Computed values

At the PBEsol level, Si: the Si(001) surface with 1 Br, 1 Cl, 1 Si and 1 H added, structure 8ba0b3 shows a net change in energy since the start of 0.30 eV.